Computed values

| formula | system | method | remark | result |
|---|---|---|---|---|
| bare W(110) | reaction RuCp2 → C10H9Ru* + H* (by C-H scission; RuCp2 = bis(cyclopentadienyl)ruthenium), 1.13 nm² cell, gas at 10 Pa | transition-state theory on optB88-vdW//r²SCAN+rVV10 | r2SCAN+rVV10 missed its lab check on sticking probabilities; crowded by its periodic images; the adsorbed molecule has a nearly broken bond; with estimated vibrations | log10(net TOF / s⁻¹) at 150 °C, without competing reactions 4.2; log10(net TOF / s⁻¹) at 250 °C, without competing reactions 4.2; log10(net TOF / s⁻¹) at 350 °C, without competing reactions 4.1; log10(net TOF / s⁻¹) at 450 °C, without competing reactions 4.1 |
| TiN(100) (clean surface) | reaction [C4H10O3P]* + Mo(PhEt)2 → [C4H10O3P]Mo(PhEt)* + PhEt (Mo(PhEt)2 = bis(ethylbenzene)molybdenum) at a full inhibitor layer of butylphosphonic acid (bound by BuPO3H2 → PC4H10O3* + ½ H2; 5.6 per nm²), less one molecule per cell,, in-plane cell area 1.78 nm², pressure of the gas 10 Pa | transition-state theory on rev-vdW-DF2//r²SCAN+rVV10 | not checked against measurements; from a constrained structure, not a true saddle; its electronic state is in doubt; the final products' energy is unknown; with estimated vibrations | log10(net TOF / s⁻¹) at 150 °C, without competing reactions -64.5; log10(net TOF / s⁻¹) at 250 °C, without competing reactions -52.5; log10(net TOF / s⁻¹) at 350 °C, without competing reactions -44.4 |
| pristine Cu(111) | reaction Ru(EtCp)2 → C14H17Ru* + H* (by C-H scission; Ru(EtCp)2 = bis(ethylcyclopentadienyl)ruthenium) at a full inhibitor layer of ethanol (bound by EtOH → C2H5O* + ½ H2; 4.7 per nm²), in-plane cell area 1.48 nm², pressure of the gas 10 Pa | transition-state theory on optB88-vdW//r²SCAN+rVV10 | not checked against measurements; an unconfirmed saddle; assumes that the H is carried off; the inhibitors move aside, over an unknown barrier; with estimated vibrations | log10(net TOF / s⁻¹) at 150 °C, without competing reactions -11.8; log10(net TOF / s⁻¹) at 250 °C, without competing reactions -9.7; log10(net TOF / s⁻¹) at 350 °C, without competing reactions -8.2 |
| amorphous SiO2 with 4.1 OH per nm² | reaction Ru(C6H6)(chd) → Ru(C6H6)* + chd (with further changes of bonds; Ru(C6H6)(chd) = (benzene)(1,3-cyclohexadiene)ruthenium), 1.45 nm² cell, gas at 10 Pa | transition-state theory on r²SCAN+rVV10 | this method missed its lab check on sticking probabilities; a lower path may exist; an upper limit; one patch of a glass that a learned potential made; other bonds change too; the adsorbed product is no minimum; the products lie above the transition state; the slab has a lower form | log10(net TOF / s⁻¹) at 150 °C, without competing reactions -7.9; log10(net TOF / s⁻¹) at 250 °C, without competing reactions -6.5; log10(net TOF / s⁻¹) at 350 °C, without competing reactions -5.6; log10(net TOF / s⁻¹) at 450 °C, without competing reactions -4.9 |
| pristine Mo(110) | reaction SiMe3Cl → SiC3H9* + Cl* (SiMe3Cl = chlorotrimethylsilane), in-plane cell area 1.12 nm², pressure of the gas 10 Pa | transition-state theory on r²SCAN+rVV10 | this method missed its lab check on sticking probabilities; with estimated vibrations | log10(net TOF / s⁻¹) at 150 °C, without competing reactions 4.3; log10(net TOF / s⁻¹) at 250 °C, without competing reactions 3.8; log10(net TOF / s⁻¹) at 350 °C, without competing reactions 3.3; log10(net TOF / s⁻¹) at 450 °C, without competing reactions 3.0 |
| amorphous Si3N4 with surface densities of 4.3 NH2 and 4.3 NH per nm² | reaction C4H7O2* + H* → C3H8 + CO2* at a full inhibitor layer of butanoic acid (bound by nPrCOOH + NH2* → C4H7O2* + NH3; 4.3 per nm²), A = 1.16 nm² per cell | transition-state theory on r²SCAN+rVV10 | this method missed its lab check on layers' densities and losses; its edge-sharing tetrahedra may be unusually reactive; one patch of a glass that a learned potential made; the loss may only thin the layer; the slab has a lower form | log10(net TOF / s⁻¹) at 150 °C, without competing reactions -28.3; log10(net TOF / s⁻¹) at 250 °C, without competing reactions -20.3; log10(net TOF / s⁻¹) at 350 °C, without competing reactions -14.9; log10(net TOF / s⁻¹) at 450 °C, without competing reactions -11.0 |
| hydroxylated monoclinic ZrO2(-111), with 4.5 bridging OH per nm² | reaction C3H9Si* + H2 → C3H10Si + H* at a full inhibitor layer of (dimethylamino)trimethylsilane (bound by SiMe3(NMe2) + H* → SiC3H9* + C2H7N; 3.0 per nm²), 1.33 nm² cell, gas at 10 Pa | transition-state theory on optB88-vdW//r²SCAN+rVV10 | r2SCAN+rVV10 missed its lab check on layers' densities and losses; with estimated vibrations | log10(net TOF / s⁻¹) at 150 °C, without competing reactions -23.0; log10(net TOF / s⁻¹) at 250 °C, without competing reactions -18.1; log10(net TOF / s⁻¹) at 350 °C, without competing reactions -14.8; log10(net TOF / s⁻¹) at 450 °C, without competing reactions -12.3 |
| amorphous Al2O3 film surface with an areal OH density of 7.2/nm² | reaction [C4H12NSi]* + Mo(PhEt)2 → [C4H12NSi]Mo(PhEt)* + PhEt (Mo(PhEt)2 = bis(ethylbenzene)molybdenum) at a full inhibitor layer of bis(dimethylamino)dimethylsilane (bound by SiMe2(NMe2)2 + H* → SiC4H12N* + C2H7N; 1.8 per nm²), in-plane cell area 1.11 nm², pressure of the gas 10 Pa | transition-state theory on rev-vdW-DF2//r²SCAN+rVV10 | not checked against measurements; crowded by its periodic images; from a constrained structure, not a true saddle; one patch of a glass that a learned potential made; the slab has a lower form; with estimated vibrations | log10(net TOF / s⁻¹) at 150 °C, without competing reactions -22.7; log10(net TOF / s⁻¹) at 250 °C, without competing reactions -18.1; log10(net TOF / s⁻¹) at 350 °C, without competing reactions -15.0 |
| amorphous Ta2O5 film surface with an areal OH density of 4.7/nm² | reaction RuCp2 → Ru(C5H5)* + C5H5* (RuCp2 = bis(cyclopentadienyl)ruthenium), in-plane cell area 1.27 nm², pressure of the gas 10 Pa | transition-state theory on rev-vdW-DF2//r²SCAN+rVV10 | this method missed its lab check on sticking probabilities; one patch of a glass that a learned potential made; the product can fall back, so it assumes a further step that takes 1 s; the saddle may be that of another motion; the slab has a lower form; with estimated vibrations | log10(net TOF / s⁻¹) at 150 °C, without competing reactions -27.9; log10(net TOF / s⁻¹) at 250 °C, without competing reactions -25.2; log10(net TOF / s⁻¹) at 350 °C, without competing reactions -23.4; log10(net TOF / s⁻¹) at 450 °C, without competing reactions -22.0 |
| amorphous HfO2 film surface with an areal OH density of 6.7/nm² | reaction O-[C4H12NSi]* + HfCpCl3 → O-Hf(C5H5)Cl2* + [C4H12NSi]Cl (HfCpCl3 = trichloro(cyclopentadienyl)hafnium) at a full inhibitor layer of bis(dimethylamino)dimethylsilane (bound by SiMe2(NMe2)2 + H* → SiC4H12N* + C2H7N; 1.7 per nm²), less one molecule per cell,, in-plane cell area 1.19 nm², pressure of the gas 10 Pa | transition-state theory on ωB97M-V//r²SCAN+rVV10 | not checked against measurements; one patch of a glass that a learned potential made; with estimated vibrations | log10(net TOF / s⁻¹) at 150 °C, without competing reactions -16.8; log10(net TOF / s⁻¹) at 250 °C, without competing reactions -13.7; log10(net TOF / s⁻¹) at 350 °C, without competing reactions -11.9 |
| clean C54-TiSi2(001) | reaction Hf(NMe2)4 → Hf(NMe2)3* + NMe2* (Hf(NMe2)4 = tetrakis(dimethylamido)hafnium) at a full inhibitor layer of pyridine (bound by pyridine → C5H4N* + H*; 3.8 per nm²), in-plane cell area 1.57 nm², pressure of the gas 10 Pa | transition-state theory on rev-vdW-DF2//r²SCAN+rVV10 | not checked against measurements; an unconfirmed saddle; the inhibitors move aside, over an unknown barrier; the product can fall back, so it assumes a further step that takes 1 s; the slab has a lower form; with estimated vibrations | log10(net TOF / s⁻¹) at 150 °C, without competing reactions -33.6; log10(net TOF / s⁻¹) at 250 °C, without competing reactions -29.4; log10(net TOF / s⁻¹) at 350 °C, without competing reactions -27.7 |
| (0001) face of ruthenium with atomic oxygen adsorbed in one of every four hcp hollows (2×2 periodicity) | reaction H2 → H* + H* (with one H going to the surface's O), in-plane cell area 1.01 nm², pressure of the gas 10 Pa | transition-state theory on r²SCAN+rVV10 | this method missed its lab check on barriers; the product can fall back, so it assumes a further step that takes 1 s; with estimated vibrations | log10(net TOF / s⁻¹) at 150 °C, without competing reactions -5.7; log10(net TOF / s⁻¹) at 250 °C, without competing reactions -6.7; log10(net TOF / s⁻¹) at 350 °C, without competing reactions -7.3; log10(net TOF / s⁻¹) at 450 °C, without competing reactions -7.8 |